DFT results

* one Br atom on isolated single-layer h-BN with a tetravacancy of one N and its three neighbours, functionalized with 6 H atoms, one on each rim atom: RPBE-D3(0) on r2SCAN+rVV10 geometries (remark: r2SCAN+rVV10 missed the one such barrier measured; the atom probably desorbs more easily than it passes; partly strain, at r2SCAN+rVV10's lattice constant) barrier height for translocation through the sheet starting from where it lands 1.78 eV, permeation barrier from the most stable adsorption site 1.79 eV
* Hf (space group P6₃/mmc, #194), Ru solute atom at an Hf lattice site near the I2 SF on (0001): DFT (r2SCAN) (remark: not checked against measurements; a lower structure may be missing) E_seg at the site nearest the fault plane, negative for binding 0.025 eV, ΔE_seg (most favorable site near the fault, negative = segregation favored) -0.177 eV
* the aqueous oxidation of the Si-Si bond of Si(NH2)3-SiH3 (a cluster model of silicon-rich nitride) by HO2⁻, 3 further explicit waters, etchant at 1 mol/L, multistep oxidation: ωB97M-V/C-PCM//B3LYP-D4 (remark: this method missed its lab check) relative Gibbs energy of the pre-reactive complex (25 °C, separated reactants as zero) 28.1 kJ mol⁻¹, ΔG_TS1 relative to the sum of the isolated reactants (Si–O bond making, T = 25 °C) 38.2 kJ mol⁻¹, ΔG(separated reactants → intermediate adduct) at 25 °C 21.5 kJ mol⁻¹, Gibbs free energy of TS2 (Si–O bond formation, Si–Si and O–O bond cleavage) relative to the separated reactants at 25 °C 27.7 kJ mol⁻¹, free energy of the product complex with respect to the isolated reactants at 25 °C -548.5 kJ mol⁻¹
* zinc-blende InP (space group F-43m), N on P's site next to interstitial H, charge 0, spin 1/2, about C3v symmetry, nucleus: N with 1 H at 1.03 Å and 3 In at 2.23 Å, part of the defect, 3.35 Å from the atom with the most spin: r2SCAN on HSE06 geometries ¹⁴N quadrupole coupling constant e²qQ/h 0.18 MHz, Voronoi spin population of the atom 0.070 electrons
* a-SiO₂ surface at a coverage of 4.1 OH/nm², band of the Si-O stretch of OH bonded to Si (mixed with the bend of OH bonded to Si; motion of the slab's own bonds; the higher in wavenumber of 2 such; one mode per cell) at the reacting site before the step O-H* + SiMe3(NMe2) → O-SiMe2(NMe2)* + CH4, cell area 1.5 nm²: DFT (PBEsol) (remark: not checked against measurements; one small patch, and a learned potential made the glass) infrared intensity per cell for polarization perpendicular to the surface 0.0 km/mol
* subsurface interstitial P under the Ir(100) surface, 1.7 P atoms/nm², most stable site up to 2.15 Å deep: rev-vdW-DF2 (remark: this method missed its lab check on pure metals; the real surface reconstructs, unlike this one; a host atom moved far off its site) E_abs(P) vs. PH₃(g) − 3/2 H₂(g) (exothermic if < 0) 0.03 eV
* amorphous 2:1:2 indium-gallium-zinc oxide, Ga atom (bonded to 4 O at 1.80 to 1.89 Å) (the 3rd highest in coupling of 3 such), defect-free, melt-quenched sample 6: DFT (r2SCAN) (remark: such values missed their lab check; a learned potential made the glass) gallium-71 quadrupolar coupling C_Q 10.4 MHz, η (EFG) 0.83
* bare β-Si3N4(0001), C atom (in C6H14NSi; bonded to 2 H and C, and to Si of the surface; C-C 1.54 Å, C-surface Si 1.89 Å) of reacted SiH3(NiPr2) (split into C6H14NSi (on N and Si), H (on Si) and 2 × H (on N)), coverage 0.67 per nm²: PBEsol ΔSCF on r2SCAN+rVV10 geometries (remark: its lab check passed, but had no case like this; the surface is metastable, as it has a lower form; other products may be lower) C 1s core-level binding energy (CLBE, from the surface's pre-adsorption vacuum level, aligned to one measured peak) 289.44 eV
* θ-TaN(0001), with a full layer of NH in the places of the next N, N atom (in C6H18HfN3; bonded to 2 C and Hf; accepting an H bond from N; one of 3 alike) of the adsorbed product of the step N-H* + Hf(NMe2)4 → N-Hf(NMe2)3* + HNMe2, areal coverage of 1.12 per square nanometer: PBEsol ΔSCF on r2SCAN+rVV10 geometries (remark: not checked against measurements; an idealized termination; the program warned about the relaxation's electronic state; the slab is probably too thin, so it may be 0.4 eV off; the product may have lower forms) vacuum-referenced N 1s binding-energy shift (work function of the adsorbate-free surface added) vs. N bonded to 2 C and Hf in gas-phase tetrakis(dimethylamino)hafnium -2.54 eV
* a-InZnO (In:Zn = 2:1), O atom (bonded to 2 In and 2 Zn; to 3 In and 2 Zn without the defect; 2.59 Å from the defect) at interstitial H (charge -1; as H on metal; nearest metals In at 1.9 Å, In at 1.9 Å, In at 2.5 Å, In at 3.1 Å and In at 3.4 Å): DFT (r2SCAN) (remark: not checked against measurements; a learned potential made the glass; the structure isn't a minimum in HSE06; usually not the lowest form at this charge; includes a lasting rearrangement of the glass; without the cell's charged background, about 0.2 eV higher per unit of positive charge; with the core hole its sign may differ) initial-state O 1s binding energy relative to the average for oxygen in the defect-free film 0.19 eV, initial-state ΔBE(O 1s) vs. the same atom without the defect -0.03 eV
* ferroelectric orthorhombic HfO₂, carbon–zirconium complex (C_{O}–Zr_{Hf}), charge -1, spin 1/2, on the O site with 4 Hf at a mean 2.18 Å, about C1 symmetry, nucleus: Hf with 7 O at 2.04 to 2.25 Å, 4.22 Å from the atom with the most spin: hybrid DFT (HSE06) (remark: this charge is never the stable one; the electron may be partly the host's own; the isotropic part lacks core polarization) ¹⁷⁷Hf principal hyperfine coupling constant (smallest in magnitude) 8.77 MHz, ¹⁷⁷Hf A-tensor eigenvalue of intermediate magnitude 9.30 MHz, hafnium-177 hyperfine interaction tensor eigenvalue farthest from zero 10.8 MHz
* a-InGaO (In:Ga = 1:2), O atom (neighbours Ga at 1.82 Å (which has 4 O), Ga at 1.96 Å (3 O), In at 2.10 Å (5 O); 2.35 Å from the defect) at an O vacancy (charge 0; the missing O was bonded to 1 In and 2 Ga; nearest metals Ga at 1.5 Å, In at 1.9 Å, Ga at 2.4 Å, In at 3.2 Å and Ga at 3.6 Å), spectrum broadened by 1 eV, photon energies calibrated using the experimental ZnO peak: r2SCAN with a full core hole (remark: not checked against measurements; a learned potential made the glass) X-ray absorption cross-section σ at O K-edge peak 1 of 2 0.98 Mb, O K-edge absorption cross section at the 2nd of 2 peaks 1.04 Mb
* Mn diffusion along the (10-12)[1-210] symmetric tilt grain boundary in hcp Ru: DFT (PBEsol) (remark: the same calculation in r2SCAN missed its lab check; may depend on the cell's width) activation energy in the easiest direction minus the bulk value -1.44 eV, ΔQ + E_seg for the direction of lowest activation energy, with ΔQ = Q_gb − Q_bulk -1.97 eV
* a-GaZnO (Ga:Zn = 1:5), O atom (bonded to 4 Zn; 3.08 Å from the defect) at an O vacancy with one H 2.6 Å away (charge -1; as H on metal; the missing O was bonded to 1 Ga and 2 Zn; the metals nearest to the vacant site are Zn at 1.4 Å, Zn at 1.5 Å, Zn at 1.8 Å, Ga at 2.5 Å and Zn at 2.9 Å): LAK on r2SCAN geometries (remark: such values missed their lab check; a learned potential made the glass; it may ionize in a larger cell; metals trap two of the electrons, and in HSE06 such forms are almost never as stable as charge +1) electric quadrupole coupling constant C_Q of the O-17 nucleus -1.79 MHz
* GaAs, palladium-for-gallium substitution (Pd_{Ga}), charge -1, spin 1, about C3v symmetry, nucleus: As with 4 Ga at 2.44 to 2.45 Å, 6.25 Å from the atom with the most spin, mean of 3 alike: PBEsol on HSE06 geometries (remark: the ground state is unsure; sensitive to the k-mesh) Voronoi spin population of the atom 0.016 electrons
* α-Al2O3 (space group R-3c), C on O's site next to Ga on Al's site, charge +1, spin 1/2, about C1 symmetry, nucleus: O with 4 Al at 1.85 to 2.17 Å, 2.5 Å from the atom with the most spin: DD-PBE0 on HSE06 geometries (remark: this charge is never the stable one) isotropic hyperfine interaction with the oxygen-17 nucleus -29.0 MHz, anisotropic ¹⁷O hyperfine coupling constant b (A∥ = a + 2b) -9.61 MHz, ¹⁷O C_Q 2.08 MHz, Voronoi spin population of the atom 0.058 electrons
* reaction Mo(PhMe)2* → Mo(PhMe)* + PhMe* on Mo(110) precovered with 9.1 O per nm², surface cell area 1.75 nm²: harmonic transition-state theory on rev-vdW-DF2 (remark: this method missed its lab check on clean surfaces' barriers; the barrier may be too high, as the path starts above the reactants' lowest state; the path may rise further; any barrier to entering the layer is left out; only an estimate, as no saddle converged; may be too fast, as any rise to the separated fragments isn't counted) log₁₀ of the reaction probability per gas-surface collision at 300 °C, without blocking by the layer -5.4
* H/Si(100)-(2×1) with H-Si-Si-H dimers, etch step (*Si)2(*SiH)SiF + HF(g) → (*Si)(*SiH)SiF2 + *SiH (HF breaking the Si-Si back bond; doped with P; P in place of a subsurface Si, two bonds from the site), 1.18 nm² surface cell: transition-state theory on rev-vdW-DF2//r2SCAN+rVV10 (remark: r2SCAN+rVV10 missed its lab check on barriers; a state is metallic, and so sensitive to the k-mesh; for very heavy doping, and the dopant's effect is uncertain by about 0.1 eV) log10(r/s⁻¹) for barrier crossing per vacant site from the gas at 1 Torr and 25 °C -14.4, log10(r/s⁻¹) for barrier crossing per vacant site from the gas at 1 Torr and 250 °C -6.8, log10(r/s⁻¹) for barrier crossing per vacant site from the gas at 1 Torr and 600 °C -2.7, log10 of the rate constant in s⁻¹ for reaction from the adsorbed state at 25 °C -10.3, log10 of the rate constant in s⁻¹ for reaction from the adsorbed state at 250 °C -0.5, log10 of the rate constant in s⁻¹ for reaction from the adsorbed state at 600 °C 4.8
* gas-phase reaction Ir2Cl6 → 2 IrCl3: ωB97M(2)//PBE0-D3(BJ) (remark: not checked against measurements; an entropy counts only the lowest spin's states; a ground state's spin is unsure) ΔH_298 of dissociation 254.6 kJ mol⁻¹
* amorphous In-Ga oxide (In:Ga = 1:5), Ga atom (bonded to 4 O; 3.47 Å from the defect) at interstitial H (charge -1; as H on metal; nearest metals Ga at 1.6 Å, Ga at 2.9 Å, In at 3.4 Å, In at 3.4 Å and Ga at 3.5 Å): DFT (r2SCAN) (remark: not checked against measurements; a learned potential made the glass; usually not the lowest form at this charge; without the cell's charged background, about 0.2 eV higher per unit of positive charge; with the core hole its sign may differ) initial-state Ga 1s binding energy relative to the average for gallium in the defect-free film -0.17 eV, initial-state ΔBE(Ga 1s) vs. the same atom without the defect 0.03 eV
* a single Ru adatom on Cu(111) with Ru in a quarter of its top layer: DFT (PBEsol) (remark: the adatom is metastable, as it's lower once it enters or rearranges the surface; functionals disagree on its spin; the added element's arrangement is assumed) d_min(adatom–Ru) at the lowest-energy adsorption site 2.17 Å, height above the topmost atom of the clean surface at the most stable adsorption site 1.76 Å, Bader charge at the most stable site 0.03 e, absolute Hirshfeld spin moment of the adatom at its most stable site 0.00 μB
* hydroxylated wurtzite ZnO(0001) (5.6 bridging OH per nm²) with adsorbed BF₃, 0.92 intact molecules per nm²: RPBE-D3//r2SCAN+rVV10 (remark: not checked against measurements; the slab has an unscreened polarization field; a bond of the surface opens) adsorption energy (negative if bound) -2.00 eV
* CoSi₂(111)/wurtzite AlN(0001̄) coincidence interface with Si and N terminations respectively, Al on a Si site, substitutional solute on the Si sublattice at 2.4 Å from the interfacial plane, 1.10 nm² per solute, 9:13 supercell matching, rotation 13.9°, in-plane strain in AlN of 0.7% and 0.7%: DFT (r2SCAN) (remark: not checked against measurements; an idealized interface, with no sites tried inside the AlN) impurity segregation energy with respect to a substitutional lattice site in bulk CoSi₂ (negative if bound) -0.47 eV
* reaction H₂O* + I* → HI* + OH* on the Si/Ti-terminated Ti₅Si₃(0001) surface: RPBE//rev-vdW-DF2 (remark: not checked against measurements; the program warned about an electronic state) ΔE_rxn (species adsorbed separately) 0.88 eV
* rutile SnO₂, mercury-for-tin substitution (Hg_{Sn}), N↑ − N↓ equivalent to 1 μB at q = -1 and 0 μB at q = -2: DD-r2SCAN + one-dimensional multiphonon theory with HSE06 coupling (remark: such values missed their lab check badly, and real capture can be far faster) direct NMP electron capture cross section, 300 K, charge state -1 1.7e-18 cm²
* amorphous 3:2:1 indium-gallium-zinc oxide, H atom (neighbours Ga at 1.68 Å (which has 3 O), In at 1.92 Å (5 O); nearest O at 2.46 and 2.74 Å; H at 2.17 Å) at an O vacancy holding two H (charge 0; as two H on metals; the missing O was bonded to 2 In and 2 Ga; nearest metals Ga at 1.6 Å, Ga at 1.9 Å, In at 2.9 Å, In at 3.4 Å and In at 3.5 Å): LAK on r2SCAN geometries (remark: such values missed their lab check, which had only other elements; a learned potential made the glass; includes a lasting rearrangement of the glass) ²H quadrupole coupling constant C_Q 0.066 MHz, η (EFG) 0.29
* amorphous 1:3:6 indium-gallium-zinc oxide, O atom (bonded to 1 Ga and 2 Zn at 1.82 to 2.03 Å), defect-free, melt-quenched sample 8: HSE06 on r2SCAN geometries (remark: such values missed their lab check; a learned potential made the glass) electric quadrupole coupling constant C_Q of the O-17 nucleus -4.73 MHz
* non-crystalline La₂Si₂O₇, reaction La-O + NH3 → La-NH2 + H-O of one molecule with one La-O bond, for cleavage of one 2.16 Å bond chosen for its low transition- and final-state energies, with attack on La bound to 6 O and the leaving O bridging 3 La at 127° and 138° to the cleaved bond: r2SCAN+rVV10 (remark: this method missed its lab check on reaction energies; a learned potential made the glass; other bonds change too; the search is unsure in glasses with a metal; the attacked bond doesn't fully break) ΔG_rxn (25 °C, each gas at 1 bar) 0.11 eV, ΔG_rxn (400 °C, each gas at 1 bar) 0.69 eV, ΔG_rxn (900 °C, each gas at 1 bar) 1.41 eV
* hydroxylated m-ZrO₂(1̄11) slab with 4.5 bridge-bonded OH per nm² of surface, C atom (bonded to 3 H and Ga; C-Ga 2.00 Å; one of 2 alike) of intact adsorbed GaMe3, areal coverage of 0.75 per square nanometer: r2SCAN on r2SCAN+rVV10 geometries (remark: a bond of the surface opens) initial-state Bader charge of C (no core hole) -0.45 e, Bader charge of C with the core hole (hole charge included) -1.22 e, extra electrons in the adsorbate's Bader volumes with the core hole relative to the ground state (overestimate of charge transfer) 0.13
* amorphous In-Ga oxide (In:Ga = 3:1), In atom (bonded to 5 O; to 6 O without the defect; 2.45 Å from the defect) at an O vacancy (charge +2; the missing O was bonded to 3 In and 1 Ga; nearest metals In at 2.1 Å, Ga at 2.4 Å, In at 2.5 Å, In at 2.7 Å and Ga at 3.3 Å): HSE06 on r2SCAN geometries (remark: such values missed their lab check, which had only other elements; a learned potential made the glass) ¹¹⁵In quadrupolar coupling constant C_Q 222 MHz
* interstitial sulfur just below the silicon-terminated (111) surface of NiSi₂, 2.0 × 10¹⁴ S atoms/cm², most stable position down to a depth of 2.58 Å: BEEF-vdW on rescaled rev-vdW-DF2 geometries (remark: the same calculation in rev-vdW-DF2 missed its lab check on pure metals; a host atom moved far off its site; metastable, as a structure with a displaced host atom lies lower) energy of absorption of sulfur with respect to gaseous H₂S minus H₂ (negative when exothermic) 2.90 eV, ΔE relative to on-surface S 3.77 eV
* amorphous In-Zn oxide (In:Zn = 5:1), O atom (bonded to 3 In and 1 Zn; to 4 In without the defect; 3.21 Å from the defect) at interstitial H (charge +1; as a hydroxyl; nearest metals In at 2.7 Å, Zn at 2.7 Å, In at 2.8 Å, In at 2.9 Å and In at 3.2 Å): DFT (r2SCAN) (remark: not checked against measurements; a learned potential made the glass; includes a lasting rearrangement of the glass; without the cell's charged background, about 0.2 eV higher per unit of positive charge; with the core hole its sign may differ) initial-state O 1s binding energy relative to the average for oxygen in the defect-free film -0.56 eV, initial-state ΔBE(O 1s) vs. the same atom without the defect -0.36 eV